DFT results

Task: estimate the DFT (r2SCAN) result for HfRuC in P-62m.
Answer: plasma frequency 4.14 eV, rms Fermi velocity 4.34 ×10⁵ m/s, resistivity times mean free path 12.9 ×10⁻¹⁶ Ω m², lowest plasma frequency 1.75 eV, highest plasma frequency 6.73 eV and resistivity times mean free path along best axis 4.98 ×10⁻¹⁶ Ω m²

Q: What does DFT (r2SCAN) give for VRuIr6 in P4/mmm?
A: The energy of formation is -0.3 eV/atom.

Task: estimate the DFT (r2SCAN) result for LaAg2Zn4 in I4/mmm.
Answer: nearest neighbours (Zn–Zn) 2.56 Å, nearest neighbours (Ag–Ag) 2.71 Å and nearest neighbours (La–Zn) 3.02 Å

Task: estimate the DFT (r2SCAN) result for CaRuIrP2 in I-4m2.
Answer: unscreened plasma energy of free electrons 3.90 eV, least unscreened plasma energy over polarisations 3.60 eV, lowest plasmon 2.74 eV, width of clear window above plasmon 0.00 eV, sunlight absorbed by an opaque piece 50 % and daylight through a 10 nm film 28 %

Q: What does r2SCAN+U give for Ba3LaTi4O12 in P4/mmm?
A: The magnetisation is 0.046 T and the spin polarisation at Fermi level is 87 %.

Task: estimate the DFT (r2SCAN) result for Ba2InGa3 in Cm.
Answer: mean Bader charge (Ba) 1.14 e, mean Bader charge (In) -0.51 e and mean Bader charge (Ga) -0.59 e

Q: What does DFT (r2SCAN) give for Cs2Pb(TeO3)2 in R-3m?
A: The mean Bader charge (Cs) is 0.88 e, the mean Bader charge (Pb) is 1.42 e, the mean Bader charge (Te) is 2.14 e and the mean Bader charge (O) is -1.24 e.

Q: What does r2SCAN+U+rVV10 give for CsMo3Br3Cl4 in P-31c?
A: The electron density of states mass is 22 m_e, the effective density of conduction states at 300 K is 2.6e+21 per cm³, the distance to the next conduction band is 0.00 eV, the hole mass is 11 m_e, the hole density of states mass is 9.9 m_e and the effective density of valence states at 300 K is 7.9e+20 per cm³.

Q: What does DFT (r2SCAN) give for Th3P4-type La3S4?
A: The mean Bader charge (La) is 1.80 e and the mean Bader charge (S) is -1.35 e.

Task: estimate the DFT (r2SCAN) result for K2(OH)Br in P21/m.
Answer: quadrupole coupling size (H) 0.316 MHz, highest NQR line (H) 0.237 MHz, field gradient Vzz (Br) -2.84 ×10²¹ V/m², field gradient's asymmetry (Br) 0.03, quadrupole coupling size (Br) 21.2 MHz and highest NQR line (Br) 10.6 MHz

Q: What does DFT (r2SCAN) give for Zr4Al11Si in Pmmm?
A: The mean Bader charge (Zr) is 0.86 e, the mean Bader charge (Al) is -0.17 e and the mean Bader charge (Si) is -1.56 e.

Task: estimate the DFT (r2SCAN) result for Nb5S2 in C2/c.
Answer: field gradient Vzz (S) 1.62 ×10²¹ V/m², field gradient's asymmetry (S) 0.37, quadrupole coupling size (S) 2.73 MHz and highest NQR line (S) 1.39 MHz

Q: What does DFT (r2SCAN) give for MnRhSi in P-62m?
A: The net moment is 1.3 μB/atom.

Task: estimate the r2SCAN+rVV10 shifted to the HSE06 gap result for RbSc5Te8 in C2/m.
Answer: refractive index at long wavelengths 3.05, electronic permittivity 9.29, refractive index at 589 nm 4.01, birefringence at long wavelengths 0.159, birefringence at 589 nm 0.490 and onset of direct absorption at 1 per μm 1.45 eV

Q: What does r2SCAN+rVV10 give for the 121Sb Mössbauer spectrum of RuIrSb6 in C2/m?
A: The mean isomer shift against InSb is -0.30 mm/s.

Task: estimate the r2SCAN+rVV10 result for C2H14N6O6P2Zn in Fdd2.
Answer: energy above hull 67 meV/atom, cohesive energy 4.18 eV/atom and density 1.86 g/cm³